DFT results

## lithium strontium tantalum oxide Li2SrTa2O7 (space group I4/mmm), hole-type charge carriers
HSE06 with spin–orbit coupling results
maximum power factor divided by relaxation time at 300 K: 15 ×10¹⁰ W/(m K² s)
maximum power factor divided by relaxation time at 600 K: 35 ×10¹⁰ W/(m K² s)
maximum power factor divided by relaxation time at 900 K: 50 ×10¹⁰ W/(m K² s)